DFT results

We ran r2SCAN on a Ga atom (neighbours O at 1.86, 1.87, 1.99 and 2.02 Å; H at 1.65 Å; nearest metal Zn at 2.93 Å; 1.65 Å from the defect) at an O vacancy holding one H (charge -1; as H on metal; the missing O was bonded to 3 In and 1 Ga; nearest metals Ga at 2.0 Å, Ga at 2.2 Å, In at 2.3 Å, In at 2.3 Å and In at 2.9 Å) in am-InGaZnO<sub>4</sub> (remark: not checked against measurements; a learned potential made the glass; metals trap two of the electrons, and in HSE06 such forms are almost never as stable as charge +1; includes a lasting rearrangement of the glass; without the cell's charged background, about 0.2 eV higher per unit of positive charge; with the core hole its sign may differ) and found that its initial-state Ga 1s core-level binding energy shift relative to the Ga average in the defect-free film is -0.14 eV and its Ga 1s binding energy shift in the initial-state approximation, relative to the same atom without the defect is 0.17 eV.